Computed values

dried a-SiO₂ substrate with strained Si exposed at the surface and free OH at 1.4 groups/nm², HfCl4 adsorbed on a full inhibitor layer of butanethiol (bound by BuSH → C4H9S* + H*; 0.7 per nm²), 1.45 nm² cell, gas at 10 Pa | transition-state theory on HSE06-D3(BJ)//r2SCAN+rVV10 (remark: not checked against measurements; one patch of a glass that a learned potential made; the slab has a lower form; with estimated vibrations) | lg θeq for molecular adsorption at 250 °C, with no reactions considered: -2.7